Task: estimate the HSE03 result for Si2CGe (space group I-42d).
Answer: theoretical band-gap energy 0.99 eV

Q: What does PBE give for a NaSnP(11-20) slab (space group P63mc) (5.9 Å film)?
A: The electron affinity (EA) is 3.21 eV.

Task: estimate the HSE06@PBE result for a Cd2ZnSSe2(010) slab (space group Cm) (4.2 Å film).
Answer: VBM depth below vacuum 6.51 eV

Q: What does MACE-MPA-0 (machine-learned potential) give for the (010) surface of In3GaN4 (space group Cm) (6.9 Å film)?
A: The E_surf is 1.25 J m-2.

Q: What does LDA give for In3PAs2 (space group Imm2)?
A: The wavenumber of the lowest-lying optical phonon at the Brillouin zone centre (negative if imaginary) is 53.01 cm^-1.

Q: What does PBE give for a CoNiAs2(010) slab (space group Pnnm) (12.5 Å film)?
A: The E_surf is 0.82 J m-2.

Q: What does PBE give for an In4AlP3As2(11-20) slab (space group R3m) (4.2 Å film)?
A: The VBM depth below vacuum is 5.39 eV.

Q: What does PBE give for the (110) surface of NiCoPtAl3 (space group P4mm) (8.1 Å film)?
A: The E_surf is 1.58 J m-2.